Task: estimate the DFT-PBEsol result for Mo5RhAl2 in P-4m2.
Answer: incompressibility 235 GPa